DFT results

According to PBEsol, InCuHfS3 [No. 11] has a formation energy from the elements of -0.97 eV/atom.

At the r2SCAN level, RhCoZnAl [No. 216] shows a formation energy from the elements of -0.50 eV/atom.

According to r2SCAN, Mn2V2Cr3Ru [No. 47] (remark: doubtful) has a formation energy from the elements of -0.13 eV/atom.

At the MACE-MPA-0 (machine-learned potential) level, Co5Pd3 [P3m1] shows a formation energy from the elements of 0.07 eV/atom.

At the PET-MAD-S 1.6 (machine-learned potential) level, TaRu6Ga5 [No. 65] shows a formation energy from the elements of -0.44 eV/atom.

At the r2SCAN level, CuGePSe [No. 160] shows a formation energy from the elements of -0.20 eV/atom.

According to OFR2, Co2Al5 [No. 194] (remark: doubtful: it includes the strain energy of another functional's geometry) has a formation energy from the elements of -0.46 eV/atom. Experiment gives Co2Al5 (P63/mmc) a formation enthalpy of -70 kcal/mol (hexagonal).

According to r2SCAN+rVV10, a 2D form of MnGeCl4 [No. 12] (1 layer) has a formation energy from the elements of -1.23 eV/atom.